| formula | space group | method | average distance between Au and its 12 nearest neighbours [angstrom] |
|---|---|---|---|
| AuCu2Sc3Si3 | Amm2, #38 | DFT (PBEsol) | 2.828 |